First-principles data

crystal  case  method  remark  core-level N 1s binding-energy shift (relative to N bonded to 2 N in gaseous benzotriazole, after adding the adsorbate-free surface's work function) [eV]  initial-state part of the N 1s shift (relative to N bonded to 2 N in gaseous benzotriazole, after adding the adsorbate-free surface's work function) [eV]  final-state (screening) part of the N 1s shift (relative to N bonded to 2 N in gaseous benzotriazole, after adding the adsorbate-free surface's work function) [eV]
bare Rh(111)  N atom (bonded to 2 N, and to Rh of the surface) of intact adsorbed benzotriazole, coverage 1.01 per nm²  r2SCAN ΔSCF on r2SCAN+rVV10 geometries  not checked against measurements  -1.87  1.37  -3.24